Computed values

Compound & Symmetry & Case & Method & Remark & Relaxed ΔW_sep per Al atom (bulk-to-surface E_seg, negative if embrittling) [eV] & Relaxed (W_sep − W_sep,pure)/W_sep,pure [%] \\
\hline
hexagonal Ru & P63/mmc, no. 194 & cleavage fracture on a (0001) plane decorated with Al_Ru substitutional defects, Al areal density 7.9 nm⁻², i.e. 1 per 2 in-plane primitive cells, uncharged cell, interlayer spacing 2.13 Å at the cut & DFT-r2SCAN & this method missed its lab check; r2SCAN probably overstates the clean faces' magnetism & -0.81 & -17.8 \\